First-principles data

1. ErMg$_2$SeS$_2$ (P$\bar{3}$m1, trigonal): DFT (r2SCAN) ρ 5.12 g/cm3, signed distance to the hull of all other phases (positive above) 87 meV atom⁻¹, DOS at E$_F$ 0.19 per eV per atom
2. NaPd$_2$Te$_3$ (R3m, rhombohedral): DFT (r2SCAN) net magnetization 0.0 μB per atom
3. Hf$_2$IrAl$_3$ (P6$_3$/mmc, hexagonal): DFT (r2SCAN) E$_{form}$ -0.8 eV per atom
4. KAsS2 (C2/c): r2SCAN+rVV10 shear modulus μ 8 GPa, elastic modulus (E) 20 GPa